{"compound": "Cs4AuIBrCl", "space_group": "P2/m", "method": "PET-MAD-S 1.6 (machine-learned potential)", "G_VRH [GPa]": 5.31, "Hill-averaged Young's modulus [GPa]": 13.73, "highest Γ-point phonon frequency of the simulation cell [cm⁻¹]": 106.6, "Hill-averaged Poisson ratio": 0.292, "longitudinal acoustic velocity (polycrystalline average) [km s⁻¹]": 2.097, "transverse acoustic velocity v_T in polycrystalline form [km s⁻¹]": 1.136}
{"compound": "Cd2Si2AsN3", "space_group": "C2", "method": "PET-OMat-S (machine-learned potential)", "remark": "doubtful: it relaxed to a cell whose proportions differ from the given one's by over 8%", "G_VRH [GPa]": 43.44, "Hill-averaged Young's modulus [GPa]": 108.1, "highest Γ-point phonon frequency of the simulation cell [cm⁻¹]": 983.2, "mixing energy relative to CdSiAs₂ and CdSiN₂ in the I4̄2d structure [meV per atom]": 111.2, "Hill-averaged Poisson ratio": 0.244, "longitudinal acoustic velocity (polycrystalline average) [km s⁻¹]": 4.923}
{"compound": "Co₂Al₂SnSi", "space_group": "Imma, orthorhombic", "method": "MACE-MPA-0 (machine-learned potential)", "G_VRH [GPa]": 60.27, "Hill-averaged Young's modulus [GPa]": 156.0, "Hill-averaged Poisson ratio": 0.294, "longitudinal acoustic velocity (polycrystalline average) [km s⁻¹]": 5.935, "transverse acoustic velocity v_T in polycrystalline form [km s⁻¹]": 3.207, "Debye temperature Θ_D from the average sound velocity [K]": 431.7}
{"compound": "CaPt₃P", "space_group": "I4mm, tetragonal", "method": "MACE-MPA-0 (machine-learned potential)", "G_VRH [GPa]": 37.90, "Hill-averaged Young's modulus [GPa]": 103.8, "C11 [GPa]": 173.3, "C12 [GPa]": 93.59, "C13 [GPa]": 117.2, "C33 [GPa]": 211.4}
{"compound": "Mg₂Cd₄Se₅Te", "space_group": "P3m1, trigonal", "method": "PBEsol", "G_VRH [GPa]": 14.19, "Hill-averaged Young's modulus [GPa]": 38.72, "C11 [GPa]": 68.61, "C12 [GPa]": 40.64, "C13 [GPa]": 34.21}
{"compound": "LaZr₃N₄", "space_group": "Cmmm, orthorhombic", "method": "MACE-MPA-0 (machine-learned potential)", "G_VRH [GPa]": 113.0, "Hill-averaged Young's modulus [GPa]": 284.9, "Hill-averaged Poisson ratio": 0.261, "longitudinal acoustic velocity (polycrystalline average) [km s⁻¹]": 6.957, "transverse acoustic velocity v_T in polycrystalline form [km s⁻¹]": 3.959, "Debye temperature Θ_D from the average sound velocity [K]": 550.4}
{"compound": "In₃AlP₃Sb", "space_group": "R3m, rhombohedral", "method": "PET-OMAD-S (machine-learned potential)", "G_VRH [GPa]": 27.65, "Hill-averaged Young's modulus [GPa]": 72.00, "C11 [GPa]": 102.0, "C12 [GPa]": 40.20, "C13 [GPa]": 37.33, "C33 [GPa]": 111.7}
{"compound": "Cs3Li3Sb2", "space_group": "R-3m", "method": "MACE-MPA-0 (machine-learned potential)", "G_VRH [GPa]": 6.97, "Hill-averaged Young's modulus [GPa]": 17.93, "C11 [GPa]": 22.52, "C12 [GPa]": 6.29, "C13 [GPa]": 10.32, "C33 [GPa]": 30.53}
{"compound": "Sr₂RuAgN", "space_group": "P4/mmm, tetragonal", "method": "PET-OMAD-S (machine-learned potential)", "G_VRH [GPa]": 36.69, "Hill-averaged Young's modulus [GPa]": 93.47, "C11 [GPa]": 110.6, "C12 [GPa]": 16.60, "C13 [GPa]": 29.31, "C33 [GPa]": 328.2}
{"compound": "AgGa₃As₂Se₂", "space_group": "P4̄m2, tetragonal", "method": "LDA", "G_VRH [GPa]": 28.18, "Hill-averaged Young's modulus [GPa]": 74.70, "C11 [GPa]": 116.2, "C12 [GPa]": 37.16, "C13 [GPa]": 58.22, "C33 [GPa]": 102.0}
{"compound": "HfVBr₆", "space_group": "P3̄1m, trigonal", "method": "rVV10", "G_VRH [GPa]": 8.18, "Hill-averaged Young's modulus [GPa]": 21.09, "C11 [GPa]": 27.39, "C12 [GPa]": 7.84, "C13 [GPa]": 5.98, "C33 [GPa]": 64.05}
{"compound": "K₂NaBi", "space_group": "F4̄3m, cubic", "method": "PBEsol", "G_VRH [GPa]": 7.60, "Hill-averaged Young's modulus [GPa]": 19.53, "C11 [GPa]": 21.24, "C12 [GPa]": 12.01, "C44 [GPa]": 10.63, "Hill-averaged Poisson ratio": 0.284}
{"compound": "LaCuSe₂", "space_group": "C2/m, monoclinic", "method": "PBEsol", "G_VRH [GPa]": 20.32, "Hill-averaged Young's modulus [GPa]": 54.39, "Hill-averaged Poisson ratio": 0.338, "longitudinal acoustic velocity (polycrystalline average) [km s⁻¹]": 3.722, "transverse acoustic velocity v_T in polycrystalline form [km s⁻¹]": 1.841}
{"compound": "BaNi₂Ge₂O₇", "space_group": "I4/mmm, tetragonal", "method": "rigid-ion Morse (force field)", "remark": "not the ground state", "G_VRH [GPa]": 94.20, "Hill-averaged Young's modulus [GPa]": 243.5, "C11 [GPa]": 270.2, "C12 [GPa]": 179.6, "C13 [GPa]": 146.2, "C33 [GPa]": 276.6}
{"compound": "Al₃B₂P₅", "space_group": "R3m, rhombohedral", "method": "PET-MAD-S 1.6 (machine-learned potential)", "G_VRH [GPa]": 65.68, "Hill-averaged Young's modulus [GPa]": 160.6, "C11 [GPa]": 175.3, "C12 [GPa]": 44.73, "C13 [GPa]": 47.11, "C33 [GPa]": 250.9}
{"compound": "Li4Ba2Ca2SbAs3", "space_group": "Cm", "method": "MACE-MPA-0 (machine-learned potential)", "G_VRH [GPa]": 24.98, "Hill-averaged Young's modulus [GPa]": 61.58, "highest Γ-point phonon frequency of the simulation cell [cm⁻¹]": 388.9, "mixing energy relative to Li₂BaCaAs₂ and Li₂BaCaSb₂ in the P3̄m1 structure [meV per atom]": 10.99, "Hill-averaged Poisson ratio": 0.233, "longitudinal acoustic velocity (polycrystalline average) [km s⁻¹]": 4.193}
{"compound": "In₃GaTe₂S₂", "space_group": "Cm, monoclinic", "method": "rVV10", "G_VRH [GPa]": 11.07, "Hill-averaged Young's modulus [GPa]": 28.88, "highest Γ-point phonon frequency of the simulation cell [cm⁻¹]": 271.1, "Hill-averaged Poisson ratio": 0.305}
{"compound": "silver antimony disulfide (AgSbS₂)", "space_group": "Pnma, orthorhombic", "method": "SevenNet-0+D3(BJ) (machine-learned potential)", "G_VRH [GPa]": 8.46, "Hill-averaged Young's modulus [GPa]": 23.68, "Hill-averaged Poisson ratio": 0.400, "longitudinal acoustic velocity (polycrystalline average) [km s⁻¹]": 3.067, "transverse acoustic velocity v_T in polycrystalline form [km s⁻¹]": 1.250, "Debye temperature Θ_D from the average sound velocity [K]": 149.2}
{"compound": "Ir₂NiAg₂", "space_group": "R3̄m, rhombohedral", "method": "PET-OMat-S (machine-learned potential)", "G_VRH [GPa]": 73.76, "Hill-averaged Young's modulus [GPa]": 194.8, "C11 [GPa]": 337.7, "C12 [GPa]": 136.5, "C13 [GPa]": 104.9, "C33 [GPa]": 272.5}
{"compound": "Ca₂Zn₃La", "space_group": "P4/mmm, tetragonal", "method": "SevenNet-0 (machine-learned potential)", "G_VRH [GPa]": 18.23, "Hill-averaged Young's modulus [GPa]": 47.32, "C11 [GPa]": 60.76, "C12 [GPa]": 29.44, "C13 [GPa]": 27.22, "C33 [GPa]": 61.46}
{"compound": "Cd₂HgZnSe₃S", "space_group": "Pmm2, orthorhombic", "method": "PBEsol", "G_VRH [GPa]": 18.09, "Hill-averaged Young's modulus [GPa]": 49.01, "highest Γ-point phonon frequency of the simulation cell [cm⁻¹]": 265.8, "mixing energy relative to Cd₂HgZnSe₄ and Cd₂HgZnS₄ in the Pmm2 structure [meV per atom]": 2.981, "Hill-averaged Poisson ratio": 0.355, "longitudinal acoustic velocity (polycrystalline average) [km s⁻¹]": 3.624}
{"compound": "Ga3Al2P3As2", "space_group": "Imm2", "method": "GFN1-xTB (tight binding)", "G_VRH [GPa]": 34.80, "Hill-averaged Young's modulus [GPa]": 88.30, "Hill-averaged Poisson ratio": 0.269, "empirical-model Hv [GPa]": 5.254, "longitudinal acoustic velocity (polycrystalline average) [km s⁻¹]": 5.415, "transverse acoustic velocity v_T in polycrystalline form [km s⁻¹]": 3.045}
{"compound": "LiCu₂SbS₄", "space_group": "I4̄2m, tetragonal", "method": "PBEsol", "G_VRH [GPa]": 21.88, "Hill-averaged Young's modulus [GPa]": 58.37, "C11 [GPa]": 73.13, "C12 [GPa]": 48.58, "C13 [GPa]": 50.49, "C33 [GPa]": 83.32}
{"compound": "BaSrW₂O₈", "space_group": "I4̄, tetragonal", "method": "CHGNet 0.3.0 (machine-learned potential)", "G_VRH [GPa]": 17.02, "Hill-averaged Young's modulus [GPa]": 46.22, "highest Γ-point phonon frequency of the simulation cell [cm⁻¹]": 862.3, "mixing energy relative to BaWO₄ and SrWO₄ in the I41/a structure [meV per atom]": 6.673, "Hill-averaged Poisson ratio": 0.358, "longitudinal acoustic velocity (polycrystalline average) [km s⁻¹]": 3.556}
{"compound": "Sc₃PdGa₂", "space_group": "P4/mmm, tetragonal", "method": "PET-OMat-S (machine-learned potential)", "G_VRH [GPa]": 34.77, "Hill-averaged Young's modulus [GPa]": 91.84, "C11 [GPa]": 111.7, "C12 [GPa]": 80.34, "C13 [GPa]": 72.66, "C33 [GPa]": 97.66}
{"compound": "PbSi₄C₃Ge₂", "space_group": "Cm, monoclinic", "method": "PET-OMAD-S (machine-learned potential)", "G_VRH [GPa]": 66.52, "Hill-averaged Young's modulus [GPa]": 168.6, "Hill-averaged Poisson ratio": 0.268, "longitudinal acoustic velocity (polycrystalline average) [km s⁻¹]": 6.192, "transverse acoustic velocity v_T in polycrystalline form [km s⁻¹]": 3.487, "Debye temperature Θ_D from the average sound velocity [K]": 466.2}
{"compound": "K4SiCN4", "space_group": "C2/m", "method": "PBEsol", "G_VRH [GPa]": 11.66, "Hill-averaged Young's modulus [GPa]": 30.80, "highest Γ-point phonon frequency of the simulation cell [cm⁻¹]": 1942, "Hill-averaged Poisson ratio": 0.320, "longitudinal acoustic velocity (polycrystalline average) [km s⁻¹]": 4.540, "transverse acoustic velocity v_T in polycrystalline form [km s⁻¹]": 2.334}
{"compound": "Bi₄O₄TeSe", "space_group": "Cmmm, orthorhombic", "method": "PBEsol", "G_VRH [GPa]": 36.82, "Hill-averaged Young's modulus [GPa]": 96.27, "highest Γ-point phonon frequency of the simulation cell [cm⁻¹]": 452.2, "mixing energy relative to Bi₂O₂Se and Bi₂O₂Te in the I4/mmm structure [meV per atom]": 8.259, "Hill-averaged Poisson ratio": 0.307, "longitudinal acoustic velocity (polycrystalline average) [km s⁻¹]": 3.710}
{"compound": "BaPdGa", "space_group": "P6̄m2, hexagonal", "method": "SevenNet-l3i5 (machine-learned potential)", "G_VRH [GPa]": 9.56, "Hill-averaged Young's modulus [GPa]": 26.75, "C11 [GPa]": 63.68, "C12 [GPa]": 52.34, "C13 [GPa]": 31.41, "C33 [GPa]": 49.74}
{"compound": "Cs₆Ag₃AuI₂", "space_group": "I4mm, tetragonal", "method": "MACE-MPA-0+D3(BJ) (machine-learned potential)", "G_VRH [GPa]": 7.16, "Hill-averaged Young's modulus [GPa]": 17.75, "highest Γ-point phonon frequency of the simulation cell [cm⁻¹]": 77.37, "mixing energy relative to Cs₃Au₂I and Cs₃Ag₂I in the P4/mmm structure [meV per atom]": 1.023, "Hill-averaged Poisson ratio": 0.239, "longitudinal acoustic velocity (polycrystalline average) [km s⁻¹]": 2.029}
{"compound": "Ag3BiSe4", "space_group": "P-43m", "method": "PET-OMAD-S (machine-learned potential)", "G_VRH [GPa]": 7.16, "Hill-averaged Young's modulus [GPa]": 20.54, "C11 [GPa]": 58.40, "C12 [GPa]": 49.69, "C44 [GPa]": 9.99, "Hill-averaged Poisson ratio": 0.435}
{"compound": "Ga₆AsSb₅", "space_group": "P3m1, trigonal", "method": "PET-OMAD-S (machine-learned potential)", "G_VRH [GPa]": 27.32, "Hill-averaged Young's modulus [GPa]": 69.44, "C11 [GPa]": 91.86, "C12 [GPa]": 32.13, "C13 [GPa]": 26.40, "C33 [GPa]": 100.5}